Calculated properties

According to r2SCAN+rVV10, gamma-MnS has a hole mass in the heaviest direction of 3.57 mₑ, a holes' distance to the next band at their edge of 0.12 eV, an electrons' least distance to the next band, among the states near their edge of 0.00 eV and a holes' least distance to the next band, among the states near their edge of 0.00 eV.
According to DFT-r2SCAN, CrSeBr (Pmmn) has a hole mass in the heaviest direction of 3.24 mₑ, a density-of-states mass of the holes of 0.69 mₑ, a holes' distance to the next band at their edge of 0.25 eV and a holes' least distance to the next band, among the states near their edge of 0.14 eV.